{"compound": "YMg2Ni9", "space_group": "R-3m", "system": "neutral Mg vacancy, Mg-rich", "method": "DFT-r2SCAN", "remark": "ends as Ni on Mg's site, 4.4 Å from a vacancy of Ni", "change in total magnetic moment [μ_B]": 1.3}
{"compound": "ScTi2N2", "space_group": "Immm, orthorhombic", "system": "neutral scandium vacancy, Sc-rich", "method": "DFT-r2SCAN", "remark": "ends as Ti on Sc's site, 4.3 Å from a vacancy of Ti", "change in total magnetic moment [μ_B]": 0.0}
{"compound": "SrCaO2", "space_group": "R-3m", "system": "neutral Ca vacancy, Ca-rich", "method": "DFT-r2SCAN", "remark": "ends as Sr on Ca's site beside a vacancy of Sr", "change in total magnetic moment [μ_B]": 1.9}
{"compound": "Mn2FeAl3", "space_group": "P4/mmm, tetragonal", "system": "neutral manganese vacancy, Mn-rich", "method": "DFT-r2SCAN", "remark": "ends as Fe on Mn's site beside a vacancy of Fe", "change in total magnetic moment [μ_B]": 3.9}
{"compound": "Cr2Al", "space_group": "I4/mmm", "system": "neutral Al vacancy, Al-rich", "method": "DFT-r2SCAN", "remark": "ends as Cr on Al's site beside a vacancy of Cr", "change in total magnetic moment [μ_B]": 0.3}
{"compound": "LaYPd2Ga2", "space_group": "P-3m1, trigonal", "system": "neutral palladium vacancy, Pd-rich", "method": "DFT-r2SCAN", "remark": "ends as Ga on Pd's site beside a vacancy of Ga", "change in total magnetic moment [μ_B]": 0.0}
{"compound": "chalcopyrite ZnSiAs2", "space_group": "I-42d, tetragonal", "system": "neutral silicon vacancy, Si-rich", "method": "DFT-r2SCAN", "remark": "ends as As on Si's site beside a vacancy of As", "change in total magnetic moment [μ_B]": 0.0}
{"compound": "La2CuMnSe5", "space_group": "Cmc2_1, orthorhombic", "system": "neutral copper vacancy, Cu-rich", "method": "DFT-r2SCAN", "remark": "ends as Mn on Cu's site beside a vacancy of Mn", "change in total magnetic moment [μ_B]": -1.5}
{"compound": "Sc5Pd4Ag", "space_group": "P4/mmm", "system": "neutral Ag vacancy, Ag-rich", "method": "DFT-r2SCAN", "remark": "ends as Pd on Ag's site beside a vacancy of Pd", "change in total magnetic moment [μ_B]": 0.0}
{"compound": "In3AlP4", "space_group": "P-43m", "system": "neutral In vacancy, In-rich", "method": "DFT-r2SCAN", "remark": "ends as P on In's site beside a vacancy of P", "change in total magnetic moment [μ_B]": 0.9}
{"compound": "Zr2Au", "space_group": "I4/mmm, tetragonal", "system": "neutral zirconium vacancy, Zr-rich", "method": "DFT-r2SCAN", "remark": "ends as Au on Zr's site beside a vacancy of Au", "change in total magnetic moment [μ_B]": 0.0}
{"compound": "TaPt2", "space_group": "Cmcm, orthorhombic", "system": "neutral tantalum vacancy, Ta-rich", "method": "DFT-r2SCAN", "remark": "ends as Pt on Ta's site beside a vacancy of Pt", "change in total magnetic moment [μ_B]": 0.0}
{"compound": "stannite Cu2ZnSnS4", "system": "neutral tin vacancy, Sn-rich", "method": "DFT-r2SCAN", "remark": "ends as Cu on Sn's site beside a vacancy of Cu", "change in total magnetic moment [μ_B]": 0.0}
{"compound": "In4AsP3", "space_group": "P-43m, cubic", "system": "neutral indium vacancy, In-rich", "method": "r2SCAN+rVV10", "remark": "ends as As on In's site beside a vacancy of As", "change in total magnetic moment [μ_B]": 0.9}
{"compound": "La3Pt2Zn2Ge4", "space_group": "Immm, orthorhombic", "system": "neutral germanium vacancy, site 4j at 0.5 0 0.19, Ge-rich", "method": "DFT-r2SCAN", "remark": "ends as Zn on Ge's site, 5.0 Å from a vacancy of Zn", "change in total magnetic moment [μ_B]": 0.0}
{"compound": "CoPt3", "space_group": "Pm-3m, cubic", "system": "neutral platinum vacancy, Pt-rich", "method": "DFT-r2SCAN", "remark": "ends as Co on Pt's site, 4.7 Å from a vacancy of Co", "change in total magnetic moment [μ_B]": -1.2}
{"compound": "Pd5InSe", "space_group": "P4/mmm, tetragonal", "system": "neutral indium vacancy, In-rich", "method": "DFT-r2SCAN", "remark": "ends as Pd on In's site, 4.9 Å from a vacancy of Pd", "change in total magnetic moment [μ_B]": 0.0}